cubic barium fluoride, started as C2/m by RPA@r2SCAN → formation energy -4.13 eV/atom [measured: formation enthalpy -287.9 kcal/mol (298 K)]
rhombohedral Au6TeSe6 (space group R-3m, #166) by WC (remark: doubtful: it includes the strain energy of another functional's geometry) → formation energy 0.14 eV/atom
rhombohedral PtNi3O6 (platinum nickel oxide) (space group R3, #146) by r²SCAN → formation energy -0.96 eV/atom
LaNi2Ga2 (space group I4/mmm) by revTPSS (remark: doubtful: it includes the strain energy of another functional's geometry) → formation energy -0.53 eV/atom
trigonal SnGe3S4 (space group P3m1, #156) by LDA → formation energy -0.30 eV/atom
trigonal Cs-Rb-Zn-Bi compound CsRbZn2Bi2 (space group P-3m1, #164) by HSE06 (remark: doubtful: it includes the strain energy of another functional's geometry) → formation energy -0.35 eV/atom
BaSrTe2 (space group R3m) by WC → formation energy -1.71 eV/atom
orthorhombic Ta-Fe-Co-Pd compound Ta2FeCoPd4 (space group Cmmm, #65) by r²SCAN → formation energy -0.27 eV/atom
tetragonal Y-Ag-Zn-Al compound YAgZnAl2 (space group I4mm, #107) by PET-MAD-S 1.6 (machine-learned potential) → formation energy -0.41 eV/atom
Hf4RhAg (space group P4/mmm) by PET-MAD-S 1.6 (machine-learned potential) → formation energy -0.37 eV/atom
tetragonal Co2CaSiP (space group I4mm, #107) by r²SCAN → formation energy -0.73 eV/atom
orthorhombic Ag-Cu compound AgCu3 (space group Pmmm, #47) by r²SCAN → formation energy 0.09 eV/atom